Calculated properties

At the r2SCAN level, Ti3Fe4Ge4 (Immm) shows a mean Bader charge (Ti) of 1.37 e, a mean Bader charge (Fe) of -0.03 e and a mean Bader charge (Ge) of -1.00 e. According to r2SCAN, Ba2Nb3O10Tl (P4/mmm, No. 123) has a volume of 15.3 Å³ per atom.